Al3InMo2Sc in Fmm2, #42 was studied in MACE-MPA-0 (machine-learned potential), where its volume equals 18 Å³ per atom.
Within r2SCAN, Mo5NbTa4 in P4/mmm, #123 is found to have a formation energy of -0.2 eV per atom.
Within TM, Ag2BiCa4S8Sb in C2/m, #12 (remark: doubtful: it includes the strain energy of another functional's geometry) is found to have a formation energy of -1.2 eV per atom.
Within HSE06, the (001) surface of Ti2Ge in I4/mmm (21.4 Å film) is found to have a work function of 3.7 eV.